crystal; space group; system; method; remark; result
exchange reaction ZrF4(g) + SiH2Cl2(g) → ZrHF3(g) + SiHCl2F(g); -; -; ωB97X-D3(BJ); -; "ΔrS(298 K, 1 bar) 14.7 J/(mol K); ZPE contribution to the enthalpy of reaction -3.2 kJ/mol"
substitutional Nb at the Al site 2.1 Å below the Al/Ni-terminated NiAl(110) surface; -; -; r2SCAN+rVV10 on rescaled rev-vdW-DF2 geometries; the same calculation in rev-vdW-DF2 missed its lab check on pure metals; "energy to replace one aluminum atom with niobium using the elemental solids as reservoirs 1.30 eV; E_segr from a like site at 4.2 Å depth to this site (negative if exothermic) -0.35 eV"
a-HfO2-coated WSe2 monolayer; -; "O vacancy (charge +2; 6.4 Å into the amorphous HfO2 from the interface; nearest its centre are O at 0.2 Å, Hf at 2.0 Å and Hf at 2.2 Å) in a stack"; PBEsol on HSE06+D3(BJ) geometries; "atoms' shifts narrowly missed their lab check; one small model of the interface; includes a wider rearrangement of the stack; an unsure alignment; atoms move off their sites; the defect has rebonded away from its first site"; "initial-state O 1s core-electron binding energy shift (ΔCEBE) induced by the defect on one atom lying 2.7 Å from its centre, the higher in value of 2 classes at that radius 0.14 eV; defect-induced O 1s BE shift in the initial-state approximation (one atom, 2.8 Å from the defect center) 0.16 eV; defect-induced O 1s BE shift in the initial-state approximation (one atom, 3.0 Å from the defect center) 0.30 eV; defect-induced initial-state O 1s binding-energy shift for one atom 3.1 Å from the defect center (lower-valued of 2 site types at that distance) 0.10 eV; initial-state O 1s core-electron binding energy shift (ΔCEBE) induced by the defect on one atom lying 3.1 Å from its centre, the higher in value of 2 classes at that radius 0.71 eV; defect-induced Hf 4f BE shift in the initial-state approximation (one atom, 3.1 Å from the defect center) 0.11 eV"
low-density amorphous structure of InGaZnO4 at 5.24 grams per cubic centimetre; -; O atom (neighbours Ga at 1.82 Å (which has 5 O), Ga at 1.89 Å (4 O), In at 2.09 Å (5 O)), defect-free, quenched sample 7, rearranged to a lower-energy structure, broadened by 1 eV, energy axis aligned to the experimental ZnO peak; r2SCAN with half a core hole; "not checked against measurements; a learned potential made the glass"; "O K-edge XAS peak cross-section (1st of 2 peaks) 0.74 Mb; O K-edge XANES peak height (absolute cross section, 2nd of 2 peaks) 1.39 Mb"
β-Si3N4(0001) with NH2 at 6.0 × 10¹⁴ cm⁻² and NH at 6.0 × 10¹⁴ cm⁻²; -; reaction N-H* + InCp → N-In* + CpH (first ligand exchange), cell area 1.50 nm²; HSE06-D3(BJ)//r2SCAN+rVV10; not checked against measurements; "pre-reaction adsorption energy (negative = energetically favorable) -0.53 eV; overall reaction energy ΔE (isolated reactants → isolated products) 0.80 eV; reaction energy from separated reactants to separated products at the most favorable site found 0.69 eV; energy of the adsorbed products relative to the separated reactants, prior to desorption 0.31 eV; desorption energy E_des of the gaseous product 0.49 eV"
vacancy-compensated Y-doped Hf0.5Zr0.5O2 in the antipolar Pbca structure, 12.5% Y on cation sites, 3.12% V_O on O sites; -; 0% biaxial strain relative to the polar phase's (001) plane, lowest-energy orientation for this phase, one Hf14Zr14Y4O62 SQS cell; DFT-r2SCAN; not checked against measurements; energy difference from the polar Pca2_1 film, E − E_film(Pca2_1) 0.3 meV per formula unit
In-Ga-Zn oxide (amorphous, 3:2:1 metal atomic ratio); -; "O atom (bonded to 3 In and 1 Ga; 3.59 Å from the defect) at interstitial H (charge -1; as H on metal; nearest metals In at 1.8 Å, Ga at 2.4 Å, Ga at 2.9 Å, In at 2.9 Å and Zn at 3.0 Å)"; DFT-r2SCAN; "such values missed their lab check; a learned potential made the glass; usually not the lowest form at this charge"; "¹⁷O C_Q 2.62 MHz; electric field gradient asymmetry parameter 0.56"
zinc-blende GaP; F-43m; O on P's site next to Si on Ga's site, charge 0, Cs symmetry, local vibrational mode: the 2nd highest of 6, an asymmetric P-Si-P stretch; HSE06 at r2SCAN's lattice; -; vibrational wavenumber in the harmonic approximation using a cell with 64 sites and a single k point 501 1/cm
neutral aqueous hydrolysis of Si(OSiH3)(OH)2–OSiH3 (a cluster mimicking SiO2) at the Si–O bond; -; in neat water with 6 additional explicit waters, associative route; r2SCAN-D4/SMD//B3LYP-D4; "this method missed its lab check; the change with temperature is unreliable"; "log10 of the pseudo-first-order Eyring rate constant per bond in s⁻¹ at 80 °C in pure water 1.4; log10 of the pseudo-first-order Eyring rate constant per bond in s⁻¹ at 160 °C in pure water 1.6"
diamond cubic Si; -; Bi–Si complex (Bi_Si–Si_i), M_tot = 1 μ_B at q = +2, M_tot = 0 μ_B at q = +1, metastable state at q = +2; HISS; "one charge is never the lowest (negative U); the pair isn't bound at some charges; one vibration describes it poorly; such barriers missed their lab check, and real ones can be far lower"; "ΔEb for e⁻ capture (Marcus), initial charge state +2 0.42 eV; ΔEb for hole capture, q = +1 (classical, from potential energy curves along the configuration coordinate) 0.00 eV; nonradiative hole capture barrier in the Marcus approximation, charge state +1 before capture 0.00 eV"
fcc Pt; -; Re-vacancy complex (Re_Pt–V_Pt), most stable configuration on the diffusion path; DFT-PBEsol; this method missed its lab check; "algebraically smallest eigenvalue of Pij, the elastic dipole tensor (positive if the crystal expands) -14.2 eV; intermediate principal elastic dipole component (sign convention: positive = expansive) -13.3 eV; elastic dipole tensor, max. principal value (> 0 for expansion) -13.3 eV"
monoclinic ZrO2; -; F–Sc complex (F_O–Sc_Zr), charge 0, on the O site with 3 Zr at 2.05 to 2.16 Å, atom: O with 3 Zr at 2.13 to 2.25 Å and 1 Sc at 2.18 Å, 2.2 Å from the defect; PBEsol ΔSCF on r2SCAN geometries; such values missed their lab check; "oxygen 1s core-electron binding energy minus its value at the same site in the defect-free lattice -0.23 eV; O 1s binding energy minus its site-averaged value in the defect-free lattice -0.01 eV"
zinc blende GeSi; -; Ir at the Ge position, modeled as ordered, uncharged defects at 1E20/cm³, 1 unpaired e⁻ each; PBEsol (partly with r2SCAN force constants) + T-matrix and Boltzmann transport; "the same calculation in r2SCAN missed its lab check; leaves out scattering by the defect's spin or reorientation; from a small supercell, whose images affect the defect strongly; the real, disordered material conducts heat much less well"; "relative reduction in κph (300 K) 71 %; thermal resistivity increment ΔW (300 K) 23 m K/kW"
a parallel bilayer of CdCl2 on SnSe2 in AbC AbC stacking; -; sites lettered from the bottom, anions in capitals, strained to a common lattice; optB86b-vdW; not checked against measurements; calculated electronic band gap 0.73 eV
non-crystalline Ga-Zn oxide of metal composition Ga:Zn = 1:1; -; O atom (bonded to 2 Ga and 1 Zn at 1.85 to 2.11 Å), no defects, quench #6; r2SCAN with semicore states; "such values missed their lab check; a learned potential made the glass"; ¹⁷O C_Q 5.04 MHz
In-Ga-Zn oxide (amorphous, 1:4:1 metal atomic ratio); -; "Ga atom (bonded to 5 O; 3.80 Å from the defect) at an O vacancy (charge 0; the missing O was bonded to 1 In and 3 Ga; nearest metals Ga at 1.5 Å, Ga at 2.0 Å, Ga at 2.4 Å, In at 2.5 Å and Ga at 3.2 Å)"; LAK on r2SCAN geometries; "such values missed their lab check; a learned potential made the glass"; nuclear quadrupole coupling constant C_Q of ⁷¹Ga 28.6 MHz
monoclinic Ga2O3; -; Li–N complex (Li_Ga–N_O), charge +2, spin 1/2, on the Ga site with 4 O at a mean 1.84 Å and the O site with 3 Ga at a mean 1.87 Å, about C1 symmetry, nucleus: Ga with 4 O at 1.83 to 1.88 Å, 5.49 Å from the atom with the most spin; DD-PBE0 on HSE06 geometries; the isotropic part lacks core polarization; "Fermi contact term for ⁶⁹Ga 5.49 MHz; axial hyperfine coupling constant b of ⁶⁹Ga (with A∥ = a + 2b) 0.49 MHz"
CO2 adsorbed on a free monolayer of MoS2, with one top S in 16 missing; -; coverage 0.72 per nm², intact; r2SCAN+rVV10; -; "q_ads (Bader, net) -0.02 e; ΔE_vac on adsorption 0.00 eV"
bixbyite In2O3(111) ALD starting surface with 3.4 bridging hydroxyls (OH) per nm²; -; reaction O-H* + MgCp2 → O-Mg(C5H5)* + CpH (first ligand exchange), 1.78 nm² supercell; rev-vdW-DF2//r2SCAN+rVV10; not checked against measurements; "ΔE_ads before reaction (negative if bound) -1.34 eV; reaction energy ΔE, separated reactants → separated products -0.99 eV; ΔE_rxn from the separated reactants to the adsorbed products, prior to desorption -1.52 eV; E_des of the gaseous product 0.53 eV"
MgZn3Se4; P-43m; Rh at the Mg position, chemically ordered alloy; DFT-HSE06; -; lowest stable charge state -1 e
wurtzite AlN; P63mc; W at the Al position, N↑ − N↓ equivalent to 0 μB at q = +3 and 1 μB at q = +2; DFT-r2SCAN; such barriers missed their lab check, and real ones can be far lower; "ΔEb for hole capture, q = +2 (classical, from potential energy curves along the configuration coordinate) 0.06 eV; nonradiative hole capture barrier in the Marcus approximation, charge state +2 before capture 0.06 eV"
the reaction CH3CHO* → CH3CO* + H* on Al/Cu-terminated η2-CuAl(001) (axes b < c < a); -; -; harmonic transition-state theory on RPBE//rev-vdW-DF2; -; "log10 of the forward rate constant in s⁻¹ at 200 °C 6.8; log10 of the forward rate constant in s⁻¹ at 300 °C 7.8; log10 of the forward rate constant in s⁻¹ at 400 °C 8.6; log10 of the reverse rate constant in s⁻¹ at 300 °C, per site at unit coverages 9.8; common logarithm of the reaction probability per molecule striking the surface from the gas at 300 °C -0.2"
atomic C on the ferromagnetic Co(0001) surface; -; 2.1 C atoms/nm², most stable site; r2SCAN+rVV10 on rescaled rev-vdW-DF2 geometries; the same calculation in rev-vdW-DF2 missed its lab check on pure metals; formation energy of adsorbed carbon from CH4(g) with 2 H2(g) as byproduct (negative means exothermic) 2.52 eV
V2N; P-31m; Sb diffusion by exchange with a vacancy, on the V sublattice, in a pair with one V vacancy; optB86b-vdW on r2SCAN geometries; the same calculation in r2SCAN missed its lab check; activation energy for diffusion with a frozen-in vacancy concentration 1.98 eV
non-crystalline In-Ga oxide of metal composition In:Ga = 1:5; -; "O atom (bonded to 3 Ga; 2.42 Å from the defect) (the lower in coupling of 2 such) at an O vacancy with two H 4.2 and 7.2 Å away (charge +2; as one H on metal and a hydroxyl; the missing O was bonded to 3 Ga; the metals nearest to the vacant site are Ga at 1.9 Å, Ga at 2.2 Å, Ga at 2.3 Å, Ga at 3.0 Å and Ga at 3.0 Å)"; HSE06 on r2SCAN geometries; "such values missed their lab check; a learned potential made the glass"; ¹⁷O C_Q 5.64 MHz
polar orthorhombic (Pca21) ZrO2 with Lu on 6.25% of the cation sites and compensating vacancies on 1.56% of the O sites; -; (111) film at +2% biaxial strain, one quasi-random Zr30Lu2O63 cell, uniform polarization reversal through the tetragonal structure; HSE06 on r2SCAN+rVV10 geometries; "not checked against measurements; the tetragonal structure is distorted"; ferroelectric switching barrier 21.9 meV per formula unit
GaN (wurtzite), Ca content 25% and Nb content 12.5% of cation sites; -; no applied stress, one quasirandom Ga30Ca12Nb6N48 supercell, single-domain homogeneous reversal by way of the h-BN-type structure; r2SCAN+rVV10; -; "average anion displacement during polarization switching, measured against the cations 1.262 Å; effective charge per anion over the polarization reversal path -3.04 e"
non-crystalline In-Ga oxide of metal composition In:Ga = 1:1; -; "O atom (bonded to 1 In and 2 Ga; to 2 In and 2 Ga without the defect; 2.78 Å from the defect) at an O vacancy with one H 3.3 Å away (charge -1; as H on metal; the missing O was bonded to 1 In and 2 Ga; the metals nearest to the vacant site are In at 1.5 Å, Ga at 1.7 Å, Ga at 2.7 Å, Ga at 3.5 Å and In at 3.7 Å)"; DFT-r2SCAN; "not checked against measurements; a learned potential made the glass; metals trap two of the electrons, and in HSE06 such forms are almost never as stable as charge +1; without the cell's charged background, about 0.2 eV higher per unit of positive charge; with the core hole its sign may differ"; "initial-state O 1s binding energy relative to the average for oxygen in the defect-free film 0.14 eV; initial-state ΔBE(O 1s) vs. the same atom without the defect 0.22 eV"
MgZnO2(Pmc21):In_Zn 6.25%, 1.3×10²¹ cm⁻³; -; ordered alloy, periodically repeated neutral dopants, lattice constants fixed at the undoped r2SCAN values, no SOC; LAK on r2SCAN geometries; the same calculation in HSE06 missed its lab check; "BM shift (undoped host, RBA, same electron density n) 1.094 eV; m*e,opt of the undoped host in the RBA at matched carrier density 0.505 mₑ; unscreened ħω_p (undoped host, rigid bands, same electron concentration) 1.90 eV"
cubic Y2O3; Ia-3; Bi at the Y position, charge +2, on the Y site with 6 O at 2.28 Å, atom: Y with 6 O at 2.21 to 2.42 Å, 3.6 Å from the defect; DFT-r2SCAN; -; "ground-state Bader charge of Y 2.20 e; Bader charge difference Δq of Y (defective minus pristine crystal) 0.00 e"
the aqueous cleavage of the Si-O bond of Si(OH)3-OH by F⁻; -; 6 further explicit waters, etchant at 1 mol/L, associative path; LC-ωPBE-D3(BJ)/SMD//B3LYP-D4; this method missed its lab check; "Gibbs free energy barrier at 25 °C (largest rise from the reactants or any preceding minimum) 69.9 kJ/mol; log10 of the pseudo-first-order Eyring rate constant per bond in s⁻¹ at 25 °C and 1 mol/L etchant 0.6"
gas-phase dissociative electron attachment e⁻ + VH(NHMe)3 → V(NHMe)3 + H⁻; -; -; ωB97M-V//ωB97X-D3(BJ); not checked against measurements; thermochemical threshold at 0 K 1.61 eV